G0W0 from r²SCAN run on GdFeO3-type lanthanum titanium trioxide finished: reduction in band dispersion at E_F by G₀W₀ corrections to r²SCAN = -5 %, occupied bandwidth from G₀W₀ on top of r²SCAN = 0.92 eV, Z(E_F) from r2SCAN-based G0W0 = 0.535